Simulation summary

[RPBE] Pt overlayer on Ru(0001) at a temperature of 160 °C and a pressure of 10000 Pa (remark: counted from water less hydrogen): ΔE_O = 2.26 eV